Computed values

[r²SCAN with HSE06 band edges] rhombohedral BaZrO₃ in #167, point defect V_O, growth conditions most conducive to defect formation (remark: further charges may be stable): formation energy with the Fermi level at midgap = -1.79 eV
[r²SCAN+rVV10 with HSE06 band edges] orthorhombic In₂Se₃ in #44, point defect V_Se, Wyckoff site 2a, (x, y, z) = (0, 0, 0.28), atomic chemical potentials minimizing the defect formation energy: formation energy with the Fermi level at midgap = 0.73 eV
[r²SCAN+rVV10 with HSE06 band edges] I-copper tungsten sulfide, Nd dopant on a Cu site, in the growth that favours it most (remark: further charges may be stable): formation energy with the Fermi level at midgap = 3.52 eV
[r²SCAN with HSE06 band edges] sinoite (Si₂ON₂), point defect Al_Si, growth conditions most conducive to defect formation (remark: further charges may be stable): formation energy with the Fermi level at midgap = 0.55 eV
[r²SCAN with HSE06 band edges] rhombohedral Pb₂ZrTiO₆ in #160, point defect Al_Zr, growth conditions most conducive to defect formation (remark: further charges may be stable): formation energy with the Fermi level at midgap = -0.07 eV
[r²SCAN+rVV10 with HSE06 band edges] rhombohedral MgZnTeSe in #160, point defect Cr_Mg, growth conditions most conducive to defect formation: formation energy with the Fermi level at midgap = 0.78 eV
[r²SCAN+rVV10 with HSE06 band edges] AgGa2AsSe2 in I-4m2, As vacancy, in the growth that favours it most (remark: further charges may be stable): formation energy with the Fermi level at midgap = 3.03 eV
[r²SCAN+rVV10 with HSE06 band edges] monoclinic Cu₂CdSnTe₃S in #8, point defect Te_S, growth conditions most conducive to defect formation: formation energy with the Fermi level at midgap = -0.03 eV
[r²SCAN with HSE06 band edges] orthorhombic P₄ON₆ in #58, point defect C_O, at the chemical potentials of the host's decomposition phases: formation energy with the Fermi level at midgap = 3.47 eV
[r²SCAN with HSE06 band edges] La2O2Te in I4/mmm, La vacancy, in the growth that favours it most: formation energy with the Fermi level at midgap = 0.30 eV
[r²SCAN with HSE06 band edges] orthorhombic SrNb₂O₄ in #57, point defect Hᵢ, growth conditions most conducive to defect formation: formation energy with the Fermi level at midgap = 1.32 eV
[r²SCAN+rVV10 with HSE06 band edges] tetragonal AgMg₂AlTe₄ in #121, point defect Hᵢ, growth conditions most conducive to defect formation: formation energy with the Fermi level at midgap = 1.69 eV